Computed values

HSE06 hybrid DFT gives Na$_2$Ba$_2$UO$_2$S$_4$ (space group P$\bar{1}$) (+4.5% equibiaxial strain in (001)) a theoretical band gap of 2.7 eV.
HSE06 hybrid DFT predicts that TiNi$_3$Si$_2$ (space group C2/m) has a theoretical band gap of 0.0 eV.
HSE06 hybrid DFT predicts that Al$_5$BNP$_3$As$_2$ (space group Pm) (-1% equibiaxial strain in (100)) has a theoretical band gap of 0.5 eV.
HSE06 hybrid DFT predicts that NiCo$_6$Ge (space group P$\bar{6}$m2) (+1.5% equibiaxial strain in (0001)) has a theoretical band gap of 0.0 eV.
r2SCAN meta-GGA gives Pt2Si (space group P-62m) (+3% shear strain between [1-100] and [11-20]) a theoretical band gap of 0.0 eV.
r2SCAN meta-GGA gives Pb$_4$ZnS$_3$Se$_2$ (space group I4mm) (at the lattice parameters of Pb$_4$CdS$_3$Se$_2$) a theoretical band gap of 0.6 eV.
r2SCAN meta-GGA gives Ag$_5$Au$_2$SnSb (space group Imm2) (remark: doubtful: it relaxed to a cell whose proportions differ from the given one's by over 8%) a theoretical band gap of 0.0 eV.
As measured, unstrained Sr3Ti2O7 (layered perovskite, I4/mmm) has a band gap of 3.2 eV. vdW-DF-cx gives Ruddlesden–Popper Sr3Ti2O7 (space group I4/mmm) (-0.75% biaxial strain in the (100) plane) a theoretical band gap of 1.9 eV.